Simulation summary

Nb4VS8 (P6_3/mmc); DFT (r2SCAN); average volume of niobium atoms by Bader partitioning 13.1 Å³; average volume of vanadium atoms by Bader partitioning 10.0 Å³; average volume of sulfur atoms by Bader partitioning 21.8 Å³
chalcopyrite InGaSb2; hybrid DFT (HSE06); theoretical band gap 0.57 eV [expt.: Ga0.5In0.5Sb (alloy, F-43m): band gap = 0.43 eV]
Sr2Au4Ga3Si (P-4m2); DFT (r2SCAN); formation energy per atom -0.59 eV/atom
Na4ZnPd3O8 (C2/m); DFT (r2SCAN); effective mass of holes at 27° to the ab-plane normal 1.4 m_0; hole effective mass along [010] 4.1 m_0; m*h (8° off [10−1]) 48 m_0
Fe2RhPt2 (C2/m); DFT (r2SCAN); bulk modulus B 222 GPa
VPd12Cu3 (P4/mmm); DFT (r2SCAN); formation energy per atom -0.12 eV/atom
BaY2GeN4 (Cmcm); DFT (r2SCAN); volume 15.5 Å³/atom
Au4GaBi (C2/m); DFT (r2SCAN); average partial charge on gold by Bader partitioning -0.35 e; average partial charge on gallium by Bader partitioning 0.74 e; average partial charge on bismuth by Bader partitioning 0.65 e
CsCeHgS3 (Cmcm); hybrid DFT (HSE06); theoretical minimum direct energy gap 2.90 eV
Tl2MnNpTe4 (P2/m); r²SCAN+rVV10; formation energy per atom -0.68 eV/atom
ZrRh3Al2 (P4/mmm); DFT (r2SCAN); bulk modulus B 199 GPa
K3TaO4 (Fmm2); hybrid DFT (HSE06); theoretical band gap 5.59 eV
PuMnBe2H8 (P-31m); DFT (r2SCAN); theoretical minimum direct energy gap 0.51 eV; theoretical fundamental gap including spin–orbit effects 0.42 eV
Mg6AgIn3 (P2_1/m); DFT (r2SCAN); Ag 4d projected DOS at the Fermi level (states/eV per Ag atom) 0.037; In 5s projected DOS at the Fermi level (states/eV per In atom) 0.098; In 5p projected DOS at the Fermi level (states/eV per In atom) 0.42
La2RhTe (P2_1/m); r²SCAN+rVV10; worst-axis ρ0λ 36.9 ×10⁻¹⁶ Ω m²
CdFe2PaO6 (P1); r²SCAN+U; volume 12.4 Å³/atom
TiNbVIr (F-43m); DFT (r2SCAN); dNN(Nb–V) 2.69 Å; dNN(Ti–Ir) 2.69 Å; dNN(Ti–Nb) 2.69 Å
Na2DyWO4(PO4) (Ibca); DFT (r2SCAN); occupation n_2p per O atom 4.9; VBM-referenced center of mass of the occupied O 2p partial DOS -1.88 eV
Bi3ScSe6 (P2_1/m); r²SCAN+rVV10 shifted to the HSE06 gap; n(589 nm) at 27° from c 4.63; b-axis refractive index at 589 nm 4.70; n (λ = 589 nm, E at 11° to a) 5.28
C11H7O3Re (P-1); r²SCAN+rVV10; average electron effective mass 9.00 m_0
NiZnAs (F-43m); DFT (r2SCAN); formation energy per atom -0.26 eV/atom
YHf4Rh5 (P4/mmm); DFT (r2SCAN); real part of the dielectric function at 633 nm -1.4; ε2 at 633 nm 11
CaMgSbI (R-3m); r²SCAN+rVV10; conduction-band density-of-states effective mass 1.4 m_0; conduction-band effective DOS at 300 K 4.2e+19 cm^-3; spacing of the two lowest CBs 0.36 eV; hole effective mass 0.92 m_0; hole density-of-states effective mass 2.1 m_0; effective density of states in the valence band at 300 K 7.5e+19 cm^-3
CsRbSiTe3 (C2/m); r²SCAN+rVV10; average volume of cesium atoms by Bader partitioning 41.7 Å³; average volume of rubidium atoms by Bader partitioning 30.9 Å³; average volume of silicon atoms by Bader partitioning 16.3 Å³; average volume of tellurium atoms by Bader partitioning 54.1 Å³